Crystal	Symmetry	Theory	Remark	Energy of formation [eV per atom]
YNbO4	I41/amd	DFT-r2SCAN	-	-3.4
PoGa2Se4	I4/m	DFT-PBEsol	-	-0.4
ZnCu3O4	Pm-3m	vdW-DF-C09	-	-0.9
Sr2PbSnO6	P21/c	r2SCAN+rVV10	-	-2.3
YGaTe3	Cmc21	PET-MAD-S 1.6+D3(BJ) (machine-learned potential)	-	-1.0
CaPdAu6	I4/mmm	MS0	-	-0.3
B3N2P	I-4m2	PBEsol+D3(BJ)	doubtful: it includes the strain energy of another functional's geometry	-0.6
Ba2AuN	R-3m	DFT-PBEsol	-	-0.6
TaIrSn	F-43m	RPA@r2SCAN	-	-0.6
HfZrTi8Mn2	P-1	PET-OMat-S (machine-learned potential)	-	-0.1
Y2IrRh	Fm-3m	DFT (LDA)	doubtful: it includes the strain energy of another functional's geometry	-0.8
Li2HfI6	R-3	rev-vdW-DF2	doubtful: it includes the strain energy of another functional's geometry	-1.4
SnSi2Ge3N8	Pm	DFT-HSE06	-	-0.3
IrB2	P63/mmc	rev-vdW-DF2	doubtful: it includes the strain energy of another functional's geometry	0.0
Pt8B3C	P4/mmm	DFT-r2SCAN	-	0.2
CaNiRuSi2	I-4m2	MACE-MPA-0 (machine-learned potential)	-	-0.7